Calculated properties

Formula	Symmetry	Theory	Remark	K_0 [GPa]
ordered Ta5Ge2.5Si0.5	#97	HSE	-	221
Mg2Y3Au2AgIn	#38	PET-OMat-S (machine-learned potential)	doubtful: it relaxed to a cell whose proportions differ from the given one's by over 8%	66
hafnium zirconium iron arsenide (Hf5ZrFeAs2)	#38	GGA-PBEsol	-	145
NaLiBeGeSe4	#82	r²SCAN	-	38
Zr2ScFe2Cu intermetallic	#107	SevenNet-0 (machine-learned potential)	-	127
lanthanum yttrium tin nitride (La2Y4Sn3N2)	#119	SevenNet-0 (machine-learned potential)	-	61
La3Pd2Ag intermetallic	#167	GGA-PBEsol	-	62
LaPd8In2	P-1	PET-OMat-S (machine-learned potential)	-	115
W5Ta4	I4/mmm	MACE-MPA-0 (machine-learned potential)	-	312
ordered Pd3PtZn0.5Cd1.5	#107	GGA-PBEsol	-	173
CrFe5Ni6 intermetallic	#12	GGA-PBEsol	doubtful	209
MnCoFe3Ni3 intermetallic	#107	MACE-MPA-0 (machine-learned potential)	-	149
ordered PbSn4Se0.5S0.5Te4	#65	MACE-MPA-0 (machine-learned potential)	-	38
Ru3Rh2CoAl6 intermetallic	#71	MACE-MPA-0 (machine-learned potential)	-	208
niobium palladium platinum germanide (Nb4PdPt3Ge4)	#6	GGA-PBEsol	-	211
Y5Cu4Ga intermetallic	#123	GGA-PBEsol	-	77